First-principles data

trigonal Ga6TeSe5 (P3m1), neutral V_Se (site 3 of 5), 36-atom supercell, elemental reference states by HSE06+D3(BJ) (remark: doubtful: it includes the strain energy of another functional's geometry) → formation energy 3.67 eV
rhombohedral FrICl2 (R-3m) by GGA-PBEsol → orientationally averaged effective hole mass (harmonic average) 1.391 m0, Hill-averaged shear modulus GH 6.43 GPa, aggregate Young's modulus Y (VRH) 16.34 GPa, second-order elastic constant C11 20.73 GPa, second-order elastic constant C12 8.46 GPa
scheelite-type barium tungsten oxide (I4_1/a), Ag_W, substituted fraction x = 1/4 by mBEEF → substitution energy 14.00 eV
Sc3VO6 (R-3), Hf substituting for V (site 2 of 2), 1 in 4 by GGA-PBEsol (remark: doubtful: two programs disagree under PBEsol) → substitution energy -2.75 eV
tetragonal VSn(001) (I4/mmm), 14.8-Å-thick slab by GGA-PBEsol → DOS near EF (about ±0.2 eV) 0.624 states/eV per atom
tetragonal Ir2Co3 (I4/mmm) by GGA-PBEsol (remark: without LO-TO splitting) → maximum zone-center phonon frequency (no LO-TO splitting) 265 1/cm
BaCa2P2 (P-3m1), neutral Ca vacancy, 45-atom cell by GW (G0W0@r2SCAN) → calculated largest spacing between adjacent energy levels near the Fermi level 1.487 eV
trigonal In2Al6P5As3 (P3m1), neutral V_P (site 3 of 5), simulation box of 48 atoms by r²SCAN → mean radial displacement of the defect's first coordination shell (positive outward) -0.267 angstrom, max. displacement of host atoms 0.381 angstrom
trigonal PbZnTe2 (P3m1), isolated sheet, 1-layer slab by DFT-LDA → orientationally averaged effective hole mass (harmonic average) 1.015 m0
triclinic Rb4In2S5 (P-1), N_S (site 3 of 5), 10% N-doped by GGA-PBEsol → net magnetic moment of the simulation cell (spin only) 1 μ_B, largest single-site spin moment (m_max) 0.704 μ_B
monoclinic ZrMo2Se4Te2 (Cm), isolated sheet, 1-layer slab by HSEsol → calculated band gap Eg 0.37 eV
tetragonal NiAl2 (I4/mmm) by GGA-PBEsol → calculated band gap Eg 0.00 eV
orthorhombic CdHg4SeS3Te (C222) by DFT-LDA (remark: doubtful: it includes the strain energy of another functional's geometry) → E_form -0.32 eV atom⁻¹
AuSe6Br2 (P-1), neutral Au interstitial, 27-atom cell by rVV10 (remark: doubtful: the average over energy may be far from the value at the Fermi level itself, and can even change the other way) → DOS near EF (about ±0.4 eV) 0.301 states/eV per atom
rhombohedral FrRb2Ag3Sb2 (R-3m), neutral Ar_i, 32-atom supercell, elemental reference states by r2SCAN+D4 → formation energy 2.09 eV
chalcopyrite copper aluminium diselenide by GGA-PBEsol → unit-cell parameter a 5.555 angstrom, unit-cell edge length c 11.03 angstrom; vs experimental value: a = 5.617, c = 10.92 Å (chalcopyrite, 298 K)
monoclinic BaPt2Sb2 (C2/m), neutral V_Pt (next to 1 Pt and 4 Sb), 40-atom supercell, elemental reference states by r2SCAN+SOC (remark: doubtful: it includes the strain energy of another functional's geometry) → formation energy 0.37 eV
monoclinic BaCaLaNbO6 (Cm) by GGA-PBEsol → calculated band gap Eg 3.42 eV
cubic ruthenium oxide (RuO2) (Pa-3), Se_Ru, substituted fraction x = 1/8 by HSE → substitution energy 2.85 eV
tetragonal BaAu3Si (I4mm) by MS1 → DOS near EF (about ±0.4 eV) 0.405 states/eV per atom
rhombohedral Ru3Co2Ni2(0001) (R-3m), 14.3-Å-thick slab by r²SCAN → work function Φ 4.65 eV
Ruddlesden-Popper Sr2TiO4 (I4/mmm), (100) surface, 5.8 Å film by GGA-PBEsol → specific surface energy 1.14 J m⁻²
CdZn7O8 (P3m1), neutral Zn vacancy (site 6 of 7), 64-atom cell by DFT-LDA (remark: doubtful: the moment doesn't fit the electron count, so bands are partly filled on this k-mesh) → calculated largest spacing between adjacent energy levels near the Fermi level 0.239 eV, calculated energy separation between the highest filled and lowest empty states 0.000 eV
orthorhombic Ti3Pt2Zn (Pmma), Hf_Ti (next to 4 Pt, 4 Ti and 4 Zn), substituted fraction x = 1/12 by HSE (remark: doubtful) → net magnetic moment of the simulation cell (spin only) 8.297 μ_B, largest single-site spin moment (m_max) 0.860 μ_B